First-principles data

When NbMo5 (#65) (constrained to the VMo5 lattice) is calculated with r²SCAN, the avg. NN distance rNN is 2.695 Å and the ⟨d⟩ from the Nb site to its 8 NNs is 2.712 Å.

When Ba4Li3AgAs4 (#44) (constrained to the Ba4Li3AgP4 lattice) is calculated with r²SCAN, the avg. NN distance rNN is 2.857 Å and the ⟨d⟩ from the As site to its 3 NNs is 2.604 Å.

We ran HSE on Ba2ZnO3 (Pnma) (on the lattice of Sr2ZnO3) and found that its avg. NN distance rNN is 2.156 Å and its average distance from the Ba site to its first coordination shell is 2.621 Å.

We ran r²SCAN on CsAgOsO4 (I-4) (on the lattice of CsNaOsO4) and found that its avg. NN distance rNN is 2.056 Å and its ⟨d⟩ from the Ag site to its 4 NNs is 2.320 Å.

When Ga2O3 (#60) (+2% (100) biaxial strain, out-of-plane dimension fixed) is calculated with r²SCAN, the avg. NN distance rNN is 1.962 Å, the shortest O–neighbor distance in the first coordination shell is 1.956 Å and the longest O bond length in the first coordination shell is 2.115 Å.

We ran r²SCAN on CaSc2Pd3 (P4/mmm) (on the lattice of CaSc2Ni3) and found that its avg. NN distance rNN is 2.749 Å and its average distance from the Pd site to its first coordination shell is 2.950 Å.

We ran HSE on ilmenite ZnSnO3 (+3.6% [0001] uniaxial strain, lateral dimensions fixed) and found that its avg. NN distance rNN is 2.045 Å, its shortest O–neighbor distance in the first coordination shell is 2.045 Å and its longest O bond length in the first coordination shell is 2.384 Å.

We ran r²SCAN on YNbO4 (#141) (constrained to the YVO4 lattice) and found that its avg. NN distance rNN is 1.880 Å and its ⟨d⟩ from the Nb site to its 4 NNs is 1.813 Å.

We ran r²SCAN on FePtCu2 (#99) (constrained to the FeNiCu2 lattice) and found that its avg. NN distance rNN is 2.463 Å and its ⟨d⟩ from the Pt site to its 12 NNs is 2.571 Å.

We ran r²SCAN on Nb4B2SnSe (#187) (constrained to the Nb4B2SnS lattice) and found that its avg. NN distance rNN is 2.384 Å and its ⟨d⟩ from the Se site to its 6 NNs is 2.654 Å.

We ran r²SCAN on BaGaInS4 (P4/nbm) (on the lattice of SrGaInS4) and found that its avg. NN distance rNN is 2.457 Å and its ⟨d⟩ from the Ba site to its 8 NNs is 3.241 Å.

When NaDyS2 (R-3m) (+2% biaxial strain in the (11-20) plane, other dimensions held) is calculated with GGA-PBEsol, the avg. NN distance rNN is 2.782 Å, the shortest Dy–neighbor distance in the first coordination shell is 2.728 Å and the longest Dy bond length in the first coordination shell is 2.747 Å.

We ran HSE on RbTlI2O6 (#6) (constrained to the KRbI2O6 lattice) and found that its avg. NN distance rNN is 2.041 Å and its ⟨d⟩ from the Tl site to its 12 NNs is 3.259 Å.

When RbRhSe2 (#166) (constrained to the CsRhSe2 lattice) is calculated with r²SCAN, the avg. NN distance rNN is 2.793 Å and the ⟨d⟩ from the Rb site to its 6 NNs is 3.479 Å.

When lithium niobate-type MgTiO3 (-1.5% [0001] uniaxial strain, lateral dimensions fixed) is calculated with r²SCAN, the avg. NN distance rNN is 1.892 Å, the shortest Ti–neighbor distance in the first coordination shell is 1.858 Å and the longest Ti bond length in the first coordination shell is 1.858 Å.

We ran HSE on thortveitite-type In2Ge2O7 (C2/m) (+1.2% shear strain between [100] and [010]) and found that its avg. NN distance rNN is 1.811 Å, its shortest Ge–neighbor distance in the first coordination shell is 1.724 Å and its longest Ge bond length in the first coordination shell is 1.754 Å.